First-principles data

Crystal; System; Theory; Remark; Result
NH₃(ad) → NH₂(ad) + H(ad) on EtCp/Ru(0001) (EtCp precoverage 1.9 × 10¹⁴ cm⁻²); supercell area of 1.59 nm²; rev-vdW-DF2; -; "N-H distance in the transition state (breaking bond) 1.55 Å; magnitude of the transition state's imaginary frequency (rigid slab) 1168 cm-1; net Bader charge on the adsorbate in the transition state -0.30 e; zero-point correction to the forward barrier -0.26 eV"
CNH₂* → CNH* + H* on the Si-terminated tetragonal WSi₂(112) surface; -; rev-vdW-DF2; the surface itself rearranges; "N-H distance in the transition state (breaking bond) 1.47 Å; magnitude of the transition state's imaginary frequency (rigid slab) 1306 cm-1; net Bader charge on the adsorbate in the transition state -1.02 e; zero-point correction to the forward barrier -0.19 eV"
Langmuir–Hinshelwood step N₂H₄* + Cl* → NH₂NH* + HCl* on the (111) surface of Rh precovered with 6.0 Cl per nm²; supercell area of 1.01 nm²; rev-vdW-DF2; -; "N-H distance in the transition state (breaking bond) 2.29 Å; H-Cl distance in the transition state (forming bond) 1.34 Å; magnitude of the transition state's imaginary frequency (rigid slab) 466 cm-1; net Bader charge on the adsorbate in the transition state 0.03 e; zero-point correction to the forward barrier -0.17 eV"
the reaction NH3* + F* → NH2* + HF* on Si-terminated CoSi2(111); -; rev-vdW-DF2; -; "N-H distance in the transition state (breaking bond) 1.80 Å; H-F distance in the transition state (forming bond) 0.96 Å; magnitude of the transition state's imaginary frequency (rigid slab) 94 cm-1; net Bader charge on the adsorbate in the transition state -0.74 e; zero-point correction to the forward barrier -0.09 eV"
reaction NH3* + Cl* → NH2* + HCl* on Mo/Si-terminated tetragonal MoSi2(110); -; rev-vdW-DF2; -; "N-H distance in the transition state (breaking bond) 1.68 Å; H-Cl distance in the transition state (forming bond) 1.39 Å; magnitude of the transition state's imaginary frequency (rigid slab) 320 cm-1; net Bader charge on the adsorbate in the transition state -0.71 e; zero-point correction to the forward barrier -0.15 eV"
reaction Ti(CH3CH(CH3)O)(NH3)* → Ti(CH3CH(CH3)OH)(NH2)* on N/Ti-terminated TiN(100); -; rev-vdW-DF2; a reactant or product has no intact minimum; "N-H distance in the transition state (breaking bond) 1.39 Å; O-H distance in the transition state (forming bond) 1.19 Å; magnitude of the transition state's imaginary frequency (rigid slab) 1057 cm-1; net Bader charge on the adsorbate in the transition state 0.35 e; zero-point correction to the forward barrier -0.10 eV"
the reaction MoO(NH)(OH)* → MoO(OH)N* + H* on Mo/N-terminated β-Mo2N(001); -; rev-vdW-DF2; -; "N-H distance in the transition state (breaking bond) 1.41 Å; magnitude of the transition state's imaginary frequency (rigid slab) 1252 cm-1; net Bader charge on the adsorbate in the transition state -1.20 e; zero-point correction to the forward barrier -0.16 eV"
hydrogen transfer from adsorbed Ta(CH₃O)(NH) to the N-terminated ε-TaN(101̄1) surface to form adsorbed Ta(CH₃O)N; -; rev-vdW-DF2; -; "N-H distance in the transition state (breaking bond) 1.32 Å; magnitude of the transition state's imaginary frequency (rigid slab) 1297 cm-1; net Bader charge on the adsorbate in the transition state 0.17 e; zero-point correction to the forward barrier -0.14 eV"
cleavage of hydrogen from surface-bound CNH₂, with CNH and H both staying adsorbed, on Al₃Ta(110) terminated by aluminum; -; rev-vdW-DF2; -; "N-H distance in the transition state (breaking bond) 1.44 Å; magnitude of the transition state's imaginary frequency (rigid slab) 1398 cm-1; net Bader charge on the adsorbate in the transition state -2.30 e; zero-point correction to the forward barrier -0.23 eV"
reaction 2 NH* → NH2* + N* on Hf/N-terminated HfN(100); -; rev-vdW-DF2; the program warned about an electronic state; "N-H distance in the transition state (breaking bond) 1.33 Å; N-H distance in the transition state (forming bond) 1.31 Å; magnitude of the transition state's imaginary frequency (rigid slab) 1435 cm-1; net Bader charge on the adsorbate in the transition state -2.04 e; zero-point correction to the forward barrier -0.08 eV"
surface reaction CH₂NH₂(a) → CH₂NH(a) + H(a) on the Si termination of HfSi(210) (unit cell axes b < c < a); -; rev-vdW-DF2; -; "N-H distance in the transition state (breaking bond) 1.49 Å; magnitude of the transition state's imaginary frequency (rigid slab) 1223 cm-1; net Bader charge on the adsorbate in the transition state -1.06 e; zero-point correction to the forward barrier -0.19 eV"
decomposition of surface-bound (CH₃)₃CNH to surface-bound (CH₃)₃CN and hydrogen adatom on Mo(110); -; rev-vdW-DF2; -; "N-H distance in the transition state (breaking bond) 1.27 Å; magnitude of the transition state's imaginary frequency (rigid slab) 947 cm-1; net Bader charge on the adsorbate in the transition state -0.79 e; zero-point correction to the forward barrier -0.16 eV"
dissociation of adsorbed NH₂ into adsorbed NH and H on Ni/Si-terminated NiSi(010) (b < a < c setting); -; rev-vdW-DF2; -; "N-H distance in the transition state (breaking bond) 1.54 Å; magnitude of the transition state's imaginary frequency (rigid slab) 1139 cm-1; net Bader charge on the adsorbate in the transition state -1.20 e; zero-point correction to the forward barrier -0.23 eV"
Langmuir–Hinshelwood step NH₃* + O* → NH₂* + OH* on the (111) surface of Ir precovered with 7.8 O per nm²; supercell area of 1.03 nm²; rev-vdW-DF2; -; "N-H distance in the transition state (breaking bond) 1.39 Å; H-O distance in the transition state (forming bond) 1.14 Å; magnitude of the transition state's imaginary frequency (rigid slab) 633 cm-1; net Bader charge on the adsorbate in the transition state -0.52 e; zero-point correction to the forward barrier -0.17 eV"
*N₂H₄ + *Br → *NH₂NH + *HBr on W(110); -; rev-vdW-DF2; a lower path, on which other bonds change too, may exist; "N-H distance in the transition state (breaking bond) 1.68 Å; H-Br distance in the transition state (forming bond) 1.56 Å; magnitude of the transition state's imaginary frequency (rigid slab) 362 cm-1; net Bader charge on the adsorbate in the transition state -0.54 e; zero-point correction to the forward barrier -0.23 eV"
reaction HMe-amd* → Me-amd* + H* on Al/Co-terminated CoAl(110); HMe-amd: N,N'-dimethylacetamidine, Me-amd: N,N'-dimethylacetamidinate; rev-vdW-DF2; -; "N-H distance in the transition state (breaking bond) 1.40 Å; magnitude of the transition state's imaginary frequency (rigid slab) 988 cm-1; net Bader charge on the adsorbate in the transition state -0.42 e; zero-point correction to the forward barrier -0.18 eV"